Computed values

Ti₃ON₃ (I-43m) was studied in r2SCAN, where its resistivity at 300 K of a square wire 8 nm wide in r2SCAN, with any correction for spin-orbit coupling equals 181.3 μΩ cm, its Drude lifetime of the electrons at 300 K in r2SCAN, with any correction for spin-orbit coupling equals 8.2 fs, its phonon-limited resistivity at 77 K by Ziman's formula in r2SCAN, with any correction for spin-orbit coupling equals 11.60 μΩ cm, its plasma energy in r2SCAN equals 2.07 eV, its rise of the phonon-limited resistivity with temperature at 300 K in r2SCAN, with any correction for spin-orbit coupling equals 0.451 % per K and its ratio of the highest to the lowest resistivity by direction in r2SCAN, with any correction for spin-orbit coupling equals 1.00.